{"compound": "gas-phase dissociative ionization e⁻ + GeMe3(O2CH) → GeMe3⁺ + O2CH + 2 e⁻", "method": "ωB97M-V//ωB97X-D3(BJ)", "remark": "not checked against measurements", "0 K thermochemical threshold energy [eV]": 10.85}
{"compound": "gas-phase dissociative electron attachment e⁻ + Pd(allyl)(OH) → Pd(OH) + allyl⁻", "method": "CCSD(T)//ωB97X-D3(BJ)", "remark": "not checked against measurements", "0 K thermochemical threshold energy [eV]": 2.58}